According to DFT-HSE06, the H_i–V_P center in GaP (charge -1, spin 1/2, about Cs symmetry, nucleus: H with 1 Ga at 1.59 Å, part of the defect, 2.29 Å from the atom with the most spin) has a smallest-magnitude principal value of the ¹H hyperfine tensor of -4.20 MHz, a median-magnitude eigenvalue of A(¹H) of -29.1 MHz and a ¹H principal hyperfine coupling constant (largest in magnitude) of -29.7 MHz.
According to DFT-HSE06, the H_i–Al_Y center in cubic Y2O3 (space group Ia-3) (charge 0, spin 1/2, on the Y site with 6 O at a mean 2.28 Å, about C1 symmetry, nucleus: H with 1 O at 1.90 Å and 4 Y at 2.27 to 2.70 Å, part of the defect and with the most spin) (remark: this charge is never the stable one) has a smallest-magnitude principal value of the ¹H hyperfine tensor of 955 MHz, a median-magnitude eigenvalue of A(¹H) of 960 MHz and a ¹H principal hyperfine coupling constant (largest in magnitude) of 961 MHz.
At the DFT-HSE06 level, H_i in Ge (at the measured lattice, charge 0, spin 1/2, about D3d symmetry, nucleus: H with 2 Ge at 1.67 to 1.68 Å, part of the defect, 1.67 Å from the atom with the most spin) (remark: this charge is never the stable one; probably depends on the cell's size) shows a smallest-magnitude principal value of the ¹H hyperfine tensor of -21.4 MHz, a median-magnitude eigenvalue of A(¹H) of -59.0 MHz and a ¹H principal hyperfine coupling constant (largest in magnitude) of -59.0 MHz.